a-SiO2 with 4.1 surface OH sites per nm², band of the O-H stretch of hydrogen-bonded OH bonded to Si (the lower in wavenumber of 2 such; one mode per cell) at the reacting site before the step O-H* + O-Hf(OH)3* → (O)2Hf(OH)2* + H2O (earlier: HfCl4 binds at O-H and loses Cl as HCl, then H2O replaces the grafted group's Cl with OH, releasing HCl (three times)), simulation cell of 1.5 nm²; DFT (PBEsol) (remark: one small patch, and a learned potential made the glass); avg. bond length (stretching bonds): 1.019 Å
Ir(111), with a quarter layer of O in fcc hollows (2×2), band of the symmetric Ru-C stretch of CH bonded to two C and Ru (one mode per cell) at the reacting site after the step RuCp2 → C10H9Ru* + H* (RuCp2 dissociates at a C-H bond of a ring), 1.0 nm² cell; rev-vdW-DF2 (remark: the product may have lower forms); avg. bond length (stretching bonds): 2.222 Å
Ru(0001) + 1/4 ML O (hcp hollows, 2×2), band of the Ru-C stretch of CH bonded to two C and Ru (mixed with the antisymmetric Ru-C stretch of C bonded to two C and three Ru; one mode per cell) at the reacting site after the step RuCp2 → C10H9Ru* + H* (RuCp2 dissociates at a C-H bond of a ring), simulation cell of 1.0 nm²; DFT (PBEsol) (remark: the product may have lower forms); avg. bond length (stretching bonds): 2.168 Å
hydroxyl-terminated α-Al2O3(0001) (15.3 μ-OH/nm²), band of the O-H stretch of hydrogen-bonded OH bonded to two Al (one mode per cell) at the reacting site after the step O-H* + Ru(EtCp)2 → O-Ru(EtCp)* + EtCpH, simulation cell of 1.4 nm²; DFT (PBEsol) (remark: the product may have lower forms); avg. bond length (stretching bonds): 0.977 Å
hydroxylated monoclinic HfO2(001), with 7.6 bridging OH per nm², band of the O-H stretch of hydrogen-bonded OH bonded to two Hf (one mode per cell) at the reacting site before the step O-H* + O-MoO2Cl* → (O)2MoO2* + HCl (earlier: MoO2Cl2 binds at O-H and loses Cl as HCl), 1.1 nm² cell; rev-vdW-DF2; avg. bond length (stretching bonds): 1.020 Å
β-Si3N4(0001) surface terminated with 6.0 NH2 and 6.0 NH per nm², band of the symmetric N-H stretch of NH2 bonded to Si (one mode per cell) at the reacting site after the step Ru(chd)(CO)3 → Ru(chd)(CO)2* + CO (chd = 1,3-cyclohexadiene), simulation cell of 1.5 nm²; rev-vdW-DF2 (remark: the product may have lower forms); avg. bond length (stretching bonds): 1.024 Å
Si(100)-(2×1)-H phase with all dimers doubly occupied as H–Si–Si–H, band of the C-N stretch of N bonded to C and Mo (mixed with the symmetric Mo-N stretch of N bonded to C and Mo; the highest in wavenumber of 3 such; one mode per cell) at the reacting site after the step Si-H* + Mo(NtBu)2(NMe2)2 → Si-Mo(NtBu)2(NMe2)* + HNMe2, simulation cell of 1.2 nm²; r2SCAN+rVV10 (remark: the product may have lower forms); avg. bond length (stretching bonds): 1.445 Å; Cartesian force constant of the bonded pair projected onto the bond axis: 15.1 eV/Å²; fraction of the band's vibrational character from the assigned motion: 49 %